Computed values

With r2SCAN, we obtain for W replacing Hf (WHf) in rock-salt HfC (1 in 16) (remark: doubtful) a ΔE_sub of 2.06 eV.
Calculations on In replacing Ge (InGe) (next to 3 Ge and 1 Si) in ordered Ge₀.₇₅Si₀.₂₅ in P2/m (1 in 24) with PBE yield a ΔE_sub of 0.80 eV.
With PBEsol, we obtain for Sc substituting for Y in C15 YIr2 in Fd-3m (1 in 8) a ΔE_sub of 0.24 eV.
With PBE, we obtain for Ge replacing As (GeAs) in La₆GaAs in P4/mmm (1 in 4) a ΔE_sub of 0.67 eV.